Computed values

hexagonal ZrWN2 (space group P-6) by PBEsol -> density of states N(E) averaged over approximately EF ± 0.4 eV 0.145 states/eV per atom
FeNiB2 (space group Amm2), Co substituting for Ni, 1 in 6 by PBE -> density of states N(E) averaged over approximately EF ± 0.4 eV 0.456 states/eV per atom, spin polarization around the Fermi energy -4.94 %, net spin magnetisation per cell 6.016 μ_B, maximum site-projected spin moment 1.078 μ_B
hexagonal Cu3Ge (tricopper germanide) (space group P-6m2) by r2SCAN (remark: doubtful) -> density of states N(E) averaged over approximately EF ± 0.4 eV 0.258 states/eV per atom
orthorhombic Fe4Pt5Ni7 (space group Cmm2) by PBEsol -> density of states N(E) averaged over approximately EF ± 0.4 eV 0.930 states/eV per atom, spin polarization around the Fermi energy -47.27 %, maximum site-projected spin moment 3.047 μ_B
YB6 (space group Pm-3m), neutral Y vacancy, 28-atom cell by r2SCAN -> density of states N(E) averaged over approximately EF ± 0.4 eV 0.056 states/eV per atom
rock-salt carborundum, aluminum substitutional on silicon (Al_Si), doped with 12.5% aluminum by LDA -> density of states N(E) averaged over approximately EF ± 0.4 eV 0.193 states/eV per atom
orthorhombic VTa2NbO8 (space group Cmm2) by r2SCAN -> density of states N(E) averaged over approximately EF ± 0.4 eV 0.229 states/eV per atom, spin polarization around the Fermi energy 45.44 %, maximum site-projected spin moment 2.212 μ_B
LaPd2As2 (space group Fmmm) by LDA -> density of states N(E) averaged over approximately EF ± 0.4 eV 0.343 states/eV per atom
WNbSe2Te2 (space group P3m1) by rVV10 (remark: doubtful: the average over energy may be far from the value at the Fermi level itself, and can even change the other way) -> density of states N(E) averaged over approximately EF ± 0.4 eV 0.464 states/eV per atom
hexagonal WMo2C3 (space group P-6m2) by PBEsol -> density of states N(E) averaged over approximately EF ± 0.4 eV 0.211 states/eV per atom
hexagonal ZrBr3 (zirconium(III) bromide) (space group P63/mcm), niobium substitutional on zirconium (Nb_Zr), 1 of 6 replaced by LDA (remark: doubtful: the average over energy may be far from the value at the Fermi level itself, and can even change the other way) -> density of states N(E) averaged over approximately EF ± 0.4 eV 0.420 states/eV per atom
B2 MgAg (space group Pm-3m) by r2SCAN -> density of states N(E) averaged over approximately EF ± 0.4 eV 0.272 states/eV per atom
diamond-cubic germanium (space group Fd-3m) by PBE -> density of states N(E) averaged over approximately EF ± 0.4 eV 0.043 states/eV per atom
rock-salt lanthanum monotelluride, bromine substitutional on tellurium (Br_Te), 1 of 16 replaced by PBEsol -> density of states N(E) averaged over approximately EF ± 0.4 eV 0.680 states/eV per atom
Si2CGe (space group P3m1), B substituting for C, 1 in 9 by r2SCAN -> density of states N(E) averaged over approximately EF ± 0.4 eV 0.147 states/eV per atom
cubic Pt (platinum) (space group Fm-3m), substitutional gold (Au_Pt), 1 of 27 replaced by WC (remark: doubtful) -> density of states N(E) averaged over approximately EF ± 0.4 eV 1.456 states/eV per atom